Calculated properties

| crystal | system | theory | remark | result |
|---|---|---|---|---|
| CH₄ adsorbed on (112)-oriented, Si-terminated tetragonal MoSi₂ after prior adsorption of 14.5 O atoms/nm² | slab area 1.24 × 10⁻¹⁴ cm² per cell | rev-vdW-DF2 | this method missed its lab check on clean surfaces; the surface itself rearranges; the layer has a lower arrangement that the search missed; may include a further rebuilding of the surface | adsorption energy (negative if bound) -0.19 eV; change in adsorption energy from the clean surface (positive if weaker) -0.05 eV |
| aniline adsorbed on bare α-quartz SiO2(0001), closed by siloxane bridges | associative (non-dissociative) adsorption at 0.70 nm⁻² | HSE06-D3//r2SCAN+rVV10 | not checked against measurements | adsorption energy (negative if bound) -0.59 eV |
| pyridine adsorbed on bare NiSi(010), in the setting Pnma, whose b is the shortest axis | associative (non-dissociative) adsorption at 0.89 nm⁻² | r2SCAN+rVV10 | not checked against measurements; the thin slab distorts; the surface is metastable, as it has a lower form | adsorption energy (negative if bound) -2.24 eV |
| BH2N(CH3)2 adsorbed on Mo(321) | - | r2SCAN+rVV10//rev-vdW-DF2 | the same calculation in rev-vdW-DF2 missed its lab check | adsorption energy (negative if bound) -2.66 eV; formation energy (against BH3(g), NH3(g), CH4(g) and H2(g)) -2.18 eV |
| InMe3 adsorbed on bare In0.5Ga0.5As(110) | coverage 0.69 per nm², intact | rev-vdW-DF2//r2SCAN+rVV10 | the same calculation in r2SCAN+rVV10 missed its lab check; partly dissociated, with a bond stretched by over 18%; the alloy is an ordered stand-in | adsorption energy (negative if bound) -1.20 eV |
| adsorbed TaCl₅ on clean NiAl(110) | associative (non-dissociative) adsorption at 1.08 nm⁻² | rev-vdW-DF2 | the same calculation in r2SCAN+rVV10 missed its lab check | adsorption energy (negative if bound) -1.60 eV |
| benzotriazole adsorbed on amorphous Si3N4 with 4.3 NH2 and 4.3 NH per nm² | associative (non-dissociative) adsorption at 0.86 nm⁻² | RPBE-D3//r2SCAN+rVV10 | not checked against measurements; one small patch, and a learned potential made the glass; the surface is metastable, as it has a lower form | adsorption energy (negative if bound) -1.07 eV |
| SiMeCl3 adsorbed on hydroxylated monoclinic ZrO2(-111), with 4.5 bridging OH per nm² | associative (non-dissociative) adsorption at 0.75 nm⁻² | RPBE-D3//r2SCAN+rVV10 | not checked against measurements; partly dissociated, with a bond stretched by over 18%; at best metastable, as a reacted form is lower in r2SCAN+rVV10; a bond of the surface opens | adsorption energy (negative if bound) -1.15 eV |
| HCl* on rutile TiO₂(110) chlorinated with 2.6 on-top and 2.6 bridging Cl per nm² | associative (non-dissociative) adsorption at 0.87 nm⁻² | RPA@PBEsol//r2SCAN+rVV10 | not checked against measurements; depends on the slab's thickness | adsorption energy (negative if bound) -0.39 eV |
| Al(C₂H₅)₃ adsorbed on the Al-terminated (001) face of θ-CuAl₂ after preadsorption of 6.2 C₂H₅ species per nm² | slab area 1.46 × 10⁻¹⁴ cm² per cell | r2SCAN+rVV10//rev-vdW-DF2 | the same calculation in rev-vdW-DF2 missed its lab check on clean surfaces; the surface itself rearranges | adsorption energy (negative if bound) -0.65 eV |
| AlCl3 adsorbed on bare TiN(100) | coverage 0.86 per nm², intact | vdW-DF2 | the same calculation in r2SCAN+rVV10 missed its lab check; counts from the monomer, though the vapour can be largely dimers | adsorption energy (negative if bound) -2.26 eV |
| hexafluoroacetylacetone (enol) adsorbed on Si0.5Ge0.5(100), with OH on each dimer's Si and H on its Ge, on alternate sides of the row | associative (non-dissociative) adsorption at 0.82 nm⁻² | HSE06-D3//r2SCAN+rVV10 | not checked against measurements; one random arrangement of the alloy; at best metastable, as a reacted form is lower in r2SCAN+rVV10 | adsorption energy (negative if bound) -0.60 eV |